Calculated properties

Q: What does r²SCAN + harmonic transition-state theory give for a Si dangling bond (backed by three Si) near the interface of SiO2 on Si0.75Ge0.25(001) strained to Si (0.8 Å into the Si0.75Ge0.25 from interface 2, total charge +1, reaction: Si-H + H in a bond of the channel → bare Si + H2) (remark: one path at one site in one model; the reactants have a lower arrangement; only H's modes are counted; no tunnelling; the same calculation in HSE06 missed its lab check)?
A: The kf,H/kf,D at 125 °C is 2.0 and the kf,H/kf,D at 400 °C is 1.7.

Task: estimate the r²SCAN + harmonic transition-state theory result for a Si dangling bond back-bonded to three C atoms near the interface of SiO₂ on the polar (0001) and (000-1) faces of 4H-SiC (0.8 Å into the 4H-SiC from interface 1, the Si face, (0001), of 4H-SiC against SiO2, total charge +1, reaction: Si-H + H in a bond of the channel → bare Si + H2) (remark: one path at one site in one model; the H2 is bound to the site; only H's modes are counted; no tunnelling; the same calculation in HSE06 missed its lab check).
Answer: kf,H/kf,D at 125 °C 2.8, kf,H/kf,D at 400 °C 2.0, hydrogen/deuterium rate ratio of the back reaction at 125 °C 1.9 and hydrogen/deuterium rate ratio of the back reaction at 400 °C 1.8

Task: estimate the r²SCAN + harmonic transition-state theory result for an O vacancy near the amorphous-Al₂O₃/bixbyite-In₂O₃(001) interface (5.1 Å into the amorphous Al2O3 from interface 2, total charge +1, reaction: H in the O vacancy → the vacancy + H on a nearby anion) (remark: one path at one site in one model; an end point may not be fully relaxed; only H's modes are counted, with one too many at the saddle; no tunnelling; not checked against measurements).
Answer: kf,H/kf,D at 125 °C 0.7 and kf,H/kf,D at 400 °C 0.9

Q: What does r²SCAN + harmonic transition-state theory give for a regular O atom near the interface of amorphous Al2O3 on amorphous InGaZn4O7 (0.1 Å into the amorphous Al2O3 from interface 1, total charge +1, reaction: O-H → H on another O, sought towards the channel's middle) (remark: one path at one site in one model; only H's modes are counted; no tunnelling; not checked against measurements)?
A: The kf,H/kf,D at 125 °C is 3.6, the kf,H/kf,D at 400 °C is 2.3, the hydrogen/deuterium rate ratio of the back reaction at 125 °C is 3.7 and the hydrogen/deuterium rate ratio of the back reaction at 400 °C is 2.4.

Q: What does r²SCAN + harmonic transition-state theory give for O vacancy in the vicinity of the a-InGaZnO₄/a-Al₂O₃ interface (0.2 Å into the amorphous InGaZnO4 from interface 1, total charge +1, reaction: H in the O vacancy → the vacancy + H on a nearby anion) (remark: one path at one site in one model; only H's modes are counted; no tunnelling; not checked against measurements)?
A: The kf,H/kf,D at 125 °C is 1.9 and the kf,H/kf,D at 400 °C is 1.6.

Task: estimate the r²SCAN + harmonic transition-state theory result for an N vacancy near the interface of Si₃N₄ on polar GaN surfaces (3.4 Å into the amorphous Si3N4 from interface 1, the Ga face, (0001), of GaN against Si3N4, total charge +1, reaction: the N vacancy + H2 → 2 H on its cations) (remark: one path at one site in one model; only H's modes are counted; no tunnelling; not checked against measurements).
Answer: kf,H/kf,D at 125 °C 1.7, kf,H/kf,D at 400 °C 1.8, hydrogen/deuterium rate ratio of the back reaction at 125 °C 1.7 and hydrogen/deuterium rate ratio of the back reaction at 400 °C 1.5

Task: estimate the r²SCAN + harmonic transition-state theory result for a Si dangling bond (backed by three Si) near the interface of Al2O3 on Si(001) (0.5 Å into the Si from interface 2, the lower (001) face of Si against Al2O3, total charge 0, reaction: Si• + H2 → Si-H + H) (remark: one path at one site in one model; the released atom ends up bonded, not free; only H's modes are counted; no tunnelling; the same calculation in HSE06 missed its lab check).
Answer: kf,H/kf,D at 125 °C 5.0, kf,H/kf,D at 400 °C 2.9, hydrogen/deuterium rate ratio of the back reaction at 125 °C 3.6 and hydrogen/deuterium rate ratio of the back reaction at 400 °C 2.1

Q: What does r²SCAN + harmonic transition-state theory give for DB_Si (Ge2O back-bond configuration) near the Si₀.₇₅Ge₀.₂₅(001)/SiO₂/HfO₂ interface (Si₀.₇₅Ge₀.₂₅ at the in-plane lattice constant of Si) (0.4 Å into the Si0.75Ge0.25 from interface 4, the lower (001) face of Si0.75Ge0.25 against SiO2, total charge -1, reaction: Si-H + H in a bond of the channel → bare Si + H2) (remark: one path at one site in one model; the bonds that change differ from those named; an end point may not be fully relaxed; only H's modes are counted; no tunnelling; the same calculation in HSE06 missed its lab check)?
A: The kf,H/kf,D at 125 °C is 3.1 and the kf,H/kf,D at 400 °C is 2.1.

Q: What does r²SCAN + harmonic transition-state theory give for a Ga dangling bond (backed by two As and one O) near the interface of Al2O3 on cation-terminated In0.5Ga0.5As(001) (0.5 Å into the In0.5Ga0.5As from interface 1, the upper cation-terminated (001) face of In0.5Ga0.5As against Al2O3, total charge 0, reaction: Ga-H → bare Ga + H in a nearby bond) (remark: one path at one site in one model; the bonds that change differ from those named; only H's modes are counted; no tunnelling; not checked against measurements)?
A: The kf,H/kf,D at 125 °C is 1.8 and the kf,H/kf,D at 400 °C is 1.6.

Q: What does r²SCAN + harmonic transition-state theory give for a Si dangling bond (backed by two O and one Si) near the interface of SiO2 on Si(001) (model 2) (0.9 Å into the amorphous SiO2 from interface 1, total charge 0, reaction: Si-H → bare Si + H in a nearby bond) (remark: one path at one site in one model; more than one step, with one saddle converged; only H's modes are counted, with one too many at the saddle; no tunnelling; the same calculation in HSE06 missed its lab check)?
A: The kf,H/kf,D at 125 °C is 1.5, the kf,H/kf,D at 400 °C is 1.2, the hydrogen/deuterium rate ratio of the back reaction at 125 °C is 1.5 and the hydrogen/deuterium rate ratio of the back reaction at 400 °C is 1.2.

Task: estimate the r²SCAN + harmonic transition-state theory result for near-interface V_O in a Hf₀.₅Zr₀.₅O₂/SiO₂/Si(001) heterostructure (0.1 Å into the amorphous SiO2 from interface 2, the first interface of SiO2 with Hf0.5Zr0.5O2, total charge +1, reaction: H in the O vacancy → the vacancy + H on a nearby anion) (remark: one path at one site in one model; only H's modes are counted; no tunnelling; not checked against measurements).
Answer: kf,H/kf,D at 125 °C 2.1 and kf,H/kf,D at 400 °C 1.7

Task: estimate the r²SCAN + harmonic transition-state theory result for O vacancy in the vicinity of the a-InGaZnO₄/a-HfO₂ interface (6.7 Å into the amorphous InGaZnO4 from interface 2, total charge +2, reaction: H in the O vacancy + H on a nearby anion → the vacancy + H2) (remark: one path at one site in one model; the H2 is bound to the site; the reactants have a lower arrangement; only H's modes are counted; no tunnelling; not checked against measurements).
Answer: kf,H/kf,D at 125 °C 2.5 and kf,H/kf,D at 400 °C 1.8

Q: What does r²SCAN+rVV10 + harmonic transition-state theory give for a onefold-coordinated O atom bonded to a single Hf near the interface of amorphous HfO₂ on monolayer WSe₂ (1.2 Å into the amorphous HfO2 from interface 1, total charge 0, reaction: O-H + H′2 → O-H′ + HH′) (remark: one path at one site in one model; more than one step, with one saddle converged; only H's modes are counted; no tunnelling; not checked against measurements)?
A: The kf,H/kf,D at 125 °C is 0.9, the kf,H/kf,D at 400 °C is 1.2, the hydrogen/deuterium rate ratio of the back reaction at 125 °C is 0.9 and the hydrogen/deuterium rate ratio of the back reaction at 400 °C is 1.2.

Task: estimate the r²SCAN + harmonic transition-state theory result for an O vacancy near the interface of amorphous HfO2 on amorphous SiO2 (5.5 Å into the amorphous HfO2 from interface 1, total charge +2, reaction: H in the O vacancy + H on a nearby anion → the vacancy + H2) (remark: one path at one site in one model; only H's modes are counted; no tunnelling; not checked against measurements).
Answer: kf,H/kf,D at 125 °C 2.6 and kf,H/kf,D at 400 °C 1.9

Task: estimate the r²SCAN + harmonic transition-state theory result for host-network oxygen near the interface of a-In₃GaZn₂O₈ covered by a-Al₂O₃ (4.2 Å into the amorphous In3GaZn2O8 from interface 2, total charge +1, reaction: O-H → H on another O, sought towards the channel's middle) (remark: one path at one site in one model; only H's modes are counted; no tunnelling; not checked against measurements).
Answer: kf,H/kf,D at 125 °C 3.5 and kf,H/kf,D at 400 °C 2.3

Task: estimate the r²SCAN + harmonic transition-state theory result for missing O atom near the interface of amorphous SiO₂ with amorphous InGaZnO₄, atomistic model 2 (3.4 Å into the amorphous InGaZnO4 from interface 2, total charge +1, reaction: H in the O vacancy → the vacancy + H on a nearby anion) (remark: one path at one site in one model; an end point may not be fully relaxed; only H's modes are counted; no tunnelling; not checked against measurements).
Answer: kf,H/kf,D at 125 °C 1.7, kf,H/kf,D at 400 °C 1.5, hydrogen/deuterium rate ratio of the back reaction at 125 °C 5.8 and hydrogen/deuterium rate ratio of the back reaction at 400 °C 2.9